1. trigonal Hf(SeO4)2 (space group P-3m1, trigonal): r2SCAN+rVV10 average partial charge on hafnium by Bader partitioning 2.86 e, average partial charge on selenium by Bader partitioning 3.12 e, average partial charge on oxygen by Bader partitioning -1.14 e
2. tetragonal YHfRh2 (space group P4/mmm, tetragonal): DFT-r2SCAN average partial charge on yttrium by Bader partitioning 1.59 e, average partial charge on hafnium by Bader partitioning 1.67 e, average partial charge on rhodium by Bader partitioning -1.63 e
3. orthorhombic Pd5ZnIn2 (space group Pbam, orthorhombic): DFT-r2SCAN average partial charge on palladium by Bader partitioning -0.40 e, average partial charge on zinc by Bader partitioning 0.45 e, average partial charge on indium by Bader partitioning 0.78 e
4. monoclinic C16H14S4 (space group P21/c, monoclinic): r2SCAN+rVV10 average partial charge on carbon by Bader partitioning -0.10 e, average partial charge on hydrogen by Bader partitioning 0.07 e, average partial charge on sulfur by Bader partitioning 0.16 e